Experiment gives ZrSe2 (C6 (CdI2 type), P-3m1) an optical gap of 1.2 eV (298 K). Calculations on orthorhombic zirconium(IV) selenide [Pca2₁] with HSE06@PBE yield a calculated largest spacing between adjacent energy levels near the Fermi level of 1.513 eV and a calculated electronic gap between occupied and empty levels of 1.513 eV. With PBEsol, we obtain for Sc substituting for Gd in GdVO4 [I41/amd] (1 in 6) a calculated largest spacing between adjacent energy levels near the Fermi level of 2.839 eV and a calculated electronic gap between occupied and empty levels of 2.839 eV. With HSE06, we obtain for a substitutional arsenic impurity at the sulfur site (As_S) in hexagonal lanthanum oxysulphide (16.7% As-doped, under +3% (0001) epitaxial strain) (remark: doubtful: the cells may be in different spin or electronic states, so their differences needn't come from the stated change) a calculated largest spacing between adjacent energy levels near the Fermi level of 2.494 eV and a calculated electronic gap between occupied and empty levels of 0.000 eV. With HSE06, we obtain for La substituting for Sr in Sr2AsI [R-3m] (1 in 14) a calculated largest spacing between adjacent energy levels near the Fermi level of 2.033 eV and a calculated electronic gap between occupied and empty levels of 0.000 eV.